Computed values

r²SCAN ΔSCF on r²SCAN+rVV10 geometries predicts that a surface Zr atom (bonded to 6 O, and to Co of the adsorbate; 1.1 Å below the adsorbate-free surface's top heavy atom) beside intact adsorbed CoCp(CO)2 on clean m-ZrO2(-111) (coverage 0.75 per nm²) (remark: its lab check passed, but had no case like this; its calibration, in a metal, may not carry over; less sure, as electrons probably drifted into a level that the hole pulls down; less sure for a transition metal in a compound) has a binding energy E_b of the zirconium 3d5/2 level with respect to the vacuum level of the surface without adsorbates (calibrated to one measured line) of 186.69 eV.